Simulation summary

We ran r²SCAN on LaMgAg4 (F-43m) and found that its reflectance (450 nm) is 54 %, its reflectance (550 nm) is 59 %, its reflectance (633 nm) is 66 % and its reflectance (650 nm) is 67 %.
When GeAsP (P1) is calculated with HSE06, the computed least direct gap is 1.12 eV and the computed band gap with spin-orbit coupling is 0.65 eV.